Calculated properties

When the reaction O-GeCl3* + Sb(SiMe3)3 → O-GeCl2(Sb(SiMe3)2)* + SiMe3Cl (ligand swap with a co-reactant; following O-H* + GeCl4 → O-GeCl3* + HCl; the grafted Ge is bonded to one O of the surface) on α-cristobalite SiO2(101) with single silanols (one OH per surface Si) at 4.9 per nm² (1.63 nm² slab cell) is calculated with RPBE//r²SCAN+rVV10 (remark: not checked against measurements; that state lies past the path's highest saddle), the adsorption energy before reaction, E(adsorbed) − E(separated) is 0.64 eV.